orthorhombic Pt2TiO6 [No. 60] by r²SCAN+U, at 300 K with vibrations -> r2SCAN+U volume at 300 K including vibrational effects 10.70 Å3/atom